DFT results

- Ge$_4$As$_2$Te$_7$ (0001)/rhombohedral Al$_2$O$_3$ (0001) interface: r2SCAN+rVV10 ideal work of separation 0.470 J/m2, minimum interfacial distance 2.92 Å, interface dipole potential -0.961 eV